DFT results

Q: What does MACE-MPA-0 (machine-learned potential) give for BaSn3O4 (space group P-62c)?
A: The V/N is 20.1 A^3/atom.

Q: What does PET-OMat-S+D3(BJ) (machine-learned potential) give for ordered In0.75Al0.25As (space group Cm, no. 8)?
A: The V/N is 27.0 A^3/atom.

Task: estimate the PBEsol result for Sc4Bi3Se (space group Cmmm) (at 3 GPa).
Answer: V/N 23.6 A^3/atom

Q: What does r²SCAN give for NiZr3O (space group Cmcm, no. 63)?
A: The V/N is 16.0 A^3/atom.

Q: What does r²SCAN give for MgPb3O (space group Pm-3m, no. 221)?
A: The V/N is 25.1 A^3/atom.

Q: What does PET-MAD-S 1.6 (machine-learned potential) give for SnZnCu2Se2Te2 (space group C2, no. 5)?
A: The V/N is 25.9 A^3/atom.

Q: What does BEEF-vdW give for Zn4CuAg (space group C2/m, no. 12) (remark: doubtful: it relaxed to a cell whose proportions differ from the given one's by over 8%)?
A: The V/N is 15.2 A^3/atom.

Q: What does MS0 give for Fe2AsTe (space group P63/mmc, no. 194)?
A: The V/N is 15.7 A^3/atom.